Th₃Au₄Sn₄ (I4̄2m, no. 121); r²SCAN; calculated energy band gap 0.24 eV
LaLuB2O6 (P-1); r²SCAN; formation energy -3.31 eV per atom
Hg₂Sc₃Hf₃SnN₅ (P3m1, no. 156), ISPIN = 1; r²SCAN; formation energy -1.53 eV per atom
rubidium auride (RbAu) (Pm3̄m, no. 221); r2SCAN+rVV10; net spin moment 0.00 Bohr magnetons per atom
(001)-oriented Rb₂Ti₂Nb₅O₁₀ surface (I4/mmm, no. 139); r²SCAN; surface energy 0.16 J/m2
CoRh2Zn (P4/mmm); r²SCAN; V/N 13.2 Å³/atom
NiAl₃Si₂O₁₀ (P1̄, no. 2); HSE06; calculated smallest direct band-gap energy Eg,dir 2.92 eV
AuInGa₁₄O₂₄ (P1, no. 1); r2SCANh; formation energy -1.92 eV per atom
TlCeSe₂ (R3̄m, no. 166); HSE06; calculated energy band gap 2.23 eV
La2CdPdO6 (P21/c); the study of doping limits (r2SCAN, against HSE06's band edges); p-type pinning energy relative to the VBM 1.01 eV; CBM energy minus n-type Fermi-level pinning energy 0.78 eV; doping limit (lesser of n-type and p-type) 0.78 eV
(101)-oriented TiZn₁₆Sn₇Si₈As₃₂ surface (P4̄, no. 81); r²SCAN; surface energy 0.73 J/m2
RbK2Ta(O2)4 (I-42m); r2SCAN+rVV10; net spin moment 0.00 Bohr magnetons per atom
V2Mo2O11 (R-3m); r2SCAN+rVV10; net spin moment 0.00 Bohr magnetons per atom
Ti₉O₁₇ (C2/m, no. 12); r²SCAN; bulk elastic modulus 168 GPa
PdCO₃ (Pnma, no. 62); r2SCAN+rVV10; formation energy -0.95 eV per atom
MgInI₃ (Pnma, no. 62); r²SCAN; net spin moment 0.00 Bohr magnetons per atom
BaCu₂TiS₄ (Pbcm, no. 57); r2SCAN+rVV10; theoretical density 4.21 g cm⁻³; energy relative to competing phases -24 meV atom⁻¹; E_coh 4.83 eV per atom
(100)-oriented ReIrSi₂ surface (P2₁, no. 4); r²SCAN; surface energy 1.89 J/m2
BaCaGeO₄ (Pnma, no. 62); HSE06; calculated smallest direct band-gap energy Eg,dir 5.17 eV
Cs₂NaYH₃F₃ (R3m, no. 160); r²SCAN; bulk elastic modulus 26 GPa
Sr₃Ga₃Ge₂TaO₁₄ (P321, no. 150); HSE06; V/N 13.7 Å³/atom
HfCoRuGa (F-43m); r²SCAN; formation energy -0.54 eV per atom
Rb2SnTe3 (P-1); r2SCAN+rVV10; bulk elastic modulus 13 GPa
Sc₂Ru₃RhAl₄ (P4/mmm, no. 123); r²SCAN; calculated energy band gap 0.00 eV
(010)-oriented Pd₁₆B₃ surface (C2/c, no. 15); r²SCAN; r2SCAN energy change on adsorption of CO₂ without dissociation -0.26 eV
Ti₂FeAl₃ (R3̄m, no. 166); r²SCAN; V/N 15.1 Å³/atom
GeSi3 (P-4m2); r2SCAN+rVV10; V/N 20.6 Å³/atom
Mo₃GaSi₅ (Fdd2, no. 43); r²SCAN; modulus of rigidity (G) 131 GPa; E-modulus 324 GPa
Re3I5Cl4 (P21/m); r²SCAN; V/N 36.1 Å³/atom
Cd₂₃PtSe₂₄ (Cm, no. 8); HSE06; net spin moment 0.00 Bohr magnetons per atom
Ti₆O (P3̄1c, no. 163); r²SCAN; theoretical density 4.73 g cm⁻³; energy relative to competing phases -12 meV atom⁻¹; E_coh 5.31 eV per atom; DOS at the Fermi level 0.53 per eV per atom
Ba₄Ni₃Cr(P₂O₇)₄ (P1, no. 1); r2SCAN+U; theoretical density 4.26 g cm⁻³; energy relative to competing phases 11 meV atom⁻¹